With r²SCAN+rVV10, we obtain for NpBa2K3Se6 in C2/m, #12 an E_f of -1.8 eV/atom.

With DFT (r2SCAN), we obtain for ZnCePN in R-3m, #166 an E_f of -1.2 eV/atom.

Calculations on PbRbSb in P63mc, #186 with r²SCAN+rVV10 yield an E_f of -0.4 eV/atom.

With DFT (r2SCAN), we obtain for ZnPd9Ti2 in P4/mmm, #123 an E_f of -0.6 eV/atom.